Within HSE06, titanium on the silicon site in amorphous Si$_{0.4}$N$_{0.4}$O$_{0.2}$ (mean of the individual site values) (remark: this method failed its lab check in oxides; a learned potential made the glass; the carrier often lies away from the defect) is found to have an E(+/0) - E$_{VBM}$ of 0.45 eV and an E$_{CBM}$ - E(+/0) of 4.24 eV.
Within r²SCAN, a silver interstitial in amorphous O$_{0.6}$Ga$_{0.4}$ (mean of the individual site values) (remark: the same calculation in HSE06 failed its lab check; a learned potential made the glass; only 1 of 6 sites gave a value) is found to have an E(+/0) - E$_{VBM}$ of 2.95 eV and an E(0/-) - E$_{VBM}$ of 1.93 eV.
Within HSE06, thallium on the indium site in amorphous O$_{0.5714}$In$_{0.1429}$Ga$_{0.1429}$Zn$_{0.1429}$ (mean of the individual site values) (remark: this method failed its lab check; a learned potential made the glass; often metastable) is found to have an E(0/-) - E$_{VBM}$ of 3.07 eV, an E$_{CBM}$ - E(0/-) of -0.37 eV, an E(-/2-) - E$_{VBM}$ of 2.55 eV, an E$_{CBM}$ - E(-/2-) of 0.14 eV, an E(0/2-) - E$_{VBM}$ of 2.81 eV and an E$_{CBM}$ - E(0/2-) of -0.12 eV.
Within HSE06, As on Al's site in amorphous Al2SiO5 (mean over sites) (remark: this method failed its lab check; a learned potential made the glass; HSE06 spreads holes too much in silica) is found to have an E(2+/0) - E$_{VBM}$ of 2.01 eV and an E$_{CBM}$ - E(2+/0) of 3.73 eV.
Within HSE06, selenium on the silicon site in amorphous O$_{0.4545}$Hf$_{0.1818}$Si$_{0.1818}$N$_{0.1818}$ (mean of the individual site values) (remark: this method failed its lab check in oxides; a learned potential made the glass) is found to have an E(0/-) - E$_{VBM}$ of 2.35 eV and an E$_{CBM}$ - E(0/-) of 2.04 eV.
Osmium on the tantalum site in amorphous O$_{0.7143}$Ta$_{0.2857}$ (mean of the individual site values) was studied in HSE06 (remark: this method failed its lab check; a learned potential made the glass), where its E(2-/3-) - E$_{VBM}$ equals 4.29 eV and its E$_{CBM}$ - E(2-/3-) equals 0.60 eV.
Within HSE06, interstitial Ca in amorphous TiO2 (mean over sites) (remark: this method failed its lab check; a learned potential made the glass; the carrier often lies away from the defect) is found to have an E(2+/+) - E$_{VBM}$ of 3.45 eV, an E$_{CBM}$ - E(2+/+) of 0.79 eV, an E(+/0) - E$_{VBM}$ of 3.59 eV and an E$_{CBM}$ - E(+/0) of 0.65 eV.
Within HSE06, nickel on the tellurium site in amorphous O$_{0.6667}$Te$_{0.3333}$ (mean of the individual site values) (remark: this method failed its lab check; a learned potential made the glass; the carrier often lies away from the defect) is found to have an E(0/2-) - E$_{VBM}$ of 1.54 eV and an E$_{CBM}$ - E(0/2-) of 2.38 eV.
Within r²SCAN, interstitial F in amorphous Si4O5N2 (mean over sites) (remark: the same calculation in HSE06 failed its lab check in oxides; a learned potential made the glass) is found to have an E(0/-) - E$_{VBM}$ of 0.76 eV.
Within HSE06, a magnesium interstitial in amorphous N-Si (42.9 at.% Si, balance N) (mean of the individual site values) (remark: this method failed its lab check in oxides; a learned potential made the glass; the carrier often lies away from the defect) is found to have an E(2+/+) - E$_{VBM}$ of 2.35 eV, an E$_{CBM}$ - E(2+/+) of 1.86 eV, an E(+/0) - E$_{VBM}$ of 2.35 eV, an E$_{CBM}$ - E(+/0) of 1.86 eV, an E(2+/0) - E$_{VBM}$ of 2.35 eV and an E$_{CBM}$ - E(2+/0) of 1.86 eV.
Within HSE06, tungsten on the yttrium site in amorphous O$_{0.6}$Y$_{0.4}$ (mean of the individual site values) (remark: this method failed its lab check; a learned potential made the glass) is found to have an E(0/-) - E$_{VBM}$ of 4.31 eV, an E$_{CBM}$ - E(0/-) of 0.85 eV, an E(2+/0) - E$_{VBM}$ of 3.54 eV, an E$_{CBM}$ - E(2+/0) of 1.61 eV, an E(+/-) - E$_{VBM}$ of 4.01 eV and an E$_{CBM}$ - E(+/-) of 1.14 eV.
Barium on the strontium site in amorphous O$_{0.6}$Sr$_{0.2}$Ti$_{0.2}$ (mean of the individual site values) was studied in HSE06 (remark: this method failed its lab check; a learned potential made the glass; the carrier often lies away from the defect), where its E(0/-) - E$_{VBM}$ equals 4.05 eV and its E$_{CBM}$ - E(0/-) equals 0.75 eV.